DFT results

transition-state theory on ωB97M-V//r2SCAN+rVV10 with a CCSD(T) cluster correction run on a-SiO₂ with 4.1 OH/nm², reaction O-SiH2(NEt2)* → O-SiH2(NHEt)* + CH2=CH2 (alkene elimination; following O-H* + SiH2(NEt2)2 → O-SiH2(NEt2)* + HNEt2; the grafted Si is bonded to one O of the surface), 1.45 nm² surface cell (remark: not checked against measurements; one patch of a glass that a learned potential made) finished: common logarithm of the reaction rate constant over the barrier (s⁻¹) at T = 100 °C = -16.3, common logarithm of the reaction rate constant over the barrier (s⁻¹) at T = 200 °C = -10.1, common logarithm of the reaction rate constant over the barrier (s⁻¹) at T = 300 °C = -6.0, common logarithm of the reaction rate constant over the barrier (s⁻¹) at T = 400 °C = -3.1
HSE06 on r2SCAN geometries run on amorphous InGaZnO₄ cooled from the melt at 270 K/ps, O atom (bonded to 1 In and 2 Ga; 3.34 Å from the defect) at an O vacancy holding one H (charge +1; as H on metal; the missing O was bonded to 2 In and 2 Ga; nearest metals Ga at 1.8 Å, In at 2.1 Å, Ga at 2.3 Å, In at 2.5 Å and In at 3.6 Å) (remark: such values missed their lab check; a learned potential made the glass) finished: ¹⁷O NMR quadrupolar coupling parameter C_Q = 5.85 MHz